1. Ni$_{10}$InSn$_{5}$ (Immm): HSE03 (remark: doubtful: it includes the strain energy of another functional's geometry) energy of mixing from Ni5In3 and Ni5Sn3 in the Cmmm structure -2.690 meV/atom
2. Ni5InSn2 (Cmmm): HSE03 (remark: doubtful: it includes the strain energy of another functional's geometry) energy of mixing from Ni5In3 and Ni5Sn3 in the Cmmm structure -2.092 meV/atom